Computed values

r2SCAN+rVV10 predicts that C17H15N2O2 [Cc] has a N 2p PDOS per atom integrated over occupied states of 2.7 and a N 2p-band center vs. VBM (occupied states) of -6.91 eV.

r2SCAN meta-GGA gives KCr(SeO4)2 [C2/m] an energy separation to the next valence band of the same spin of 0.09 eV.

r2SCAN meta-GGA predicts that CaLaPtZn [Amm2] (remark: metallic, and in good metals electrons carry most of the heat) has an electron thermal conductivity at 300 K via the Wiedemann–Franz relation (PBEsol including spin–orbit interaction) of 15 W m-1 K-1, a Pugh's ratio B/G of 2.66, a longitudinal sound velocity of 3.45 km/s, a shear-wave speed c_s of 1.73 km/s, a mean sound velocity v_m of 1.94 km/s, a Debye temperature θ_D of 197 K and a minimal lattice thermal conductivity (k_min) of 0.45 W m-1 K-1.

r2SCAN meta-GGA gives CaYAgSe3 [Cmcm] a convex hull distance ΔE_hull of 61 meV per atom, a cohesive energy E_c of 4.45 eV atom⁻¹ and a mass density of 5.33 g cm⁻³.

r2SCAN meta-GGA gives HfWSi [Pnma] an atomic volume of 16.4 Å³/atom.

r2SCAN meta-GGA predicts that Fe6CoPt [R-3m] has a principal EFG component V_zz at the Co site of 0.33 ×10²¹ V/m², an electric field gradient asymmetry η at the cobalt nucleus of 0.00, a Co NQCC (absolute value) of 3.36 MHz and a highest zero-field quadrupole resonance frequency of the Co nuclei of 0.721 MHz.

r2SCAN+U gives Cs3UCl7 [Cm] a modulus of the U atomic spin moment with SO coupling of 1.77 μ_B and a total spin moment M_spin with spin–orbit coupling (SOC) of 1.89 μB per formula unit.

r2SCAN meta-GGA predicts that KGeH3 [Pnma] has a DOS effective mass m_d* of the conduction band of 1.1 m0, a conduction band effective density of states N_c at 300 K of 2.8e+19 cm⁻³, a spacing of the two lowest CBs of 0.02 eV, a hole effective mass of 2.1 m0, a hole DOS mass m_dh of 4.2 m0 and a valence-band effective DOS at 300 K of 2.2e+20 cm⁻³.

r2SCAN+rVV10 predicts that CsLaCdTe3 [Cmcm] has a calculated derivative of the smallest direct gap with respect to ln V of 0.22 eV and a bulk modulus of 18.5 GPa.

r2SCAN meta-GGA predicts that Bi2O2(SO4) [C2/c] has an O 2p PDOS per atom integrated over occupied states of 4.9 and an O 2p-band center vs. VBM (occupied states) of -3.21 eV.

r2SCAN meta-GGA predicts that Li3Ce2MnS6 [C2/m] has a Ce 5d PDOS per atom integrated over occupied states of 2.0, a Ce 4f PDOS per atom integrated over occupied states of 1.1, a Ce 4f-band center vs. E_F (occupied states) of -0.93 eV, a Mn 3d PDOS per atom integrated over occupied states of 5.3, a Mn 3d-band center vs. E_F (occupied states) of -3.09 eV and a S 3p PDOS per atom integrated over occupied states of 4.8.

r2SCAN meta-GGA predicts that TaRe3Be8 [P3m1] has a Ta 5d PDOS per atom integrated over occupied states of 3.9, a Ta 5d-band center vs. E_F (occupied states) of -3.01 eV, a Re 5d PDOS per atom integrated over occupied states of 5.8 and a Re 5d-band center vs. E_F (occupied states) of -3.38 eV.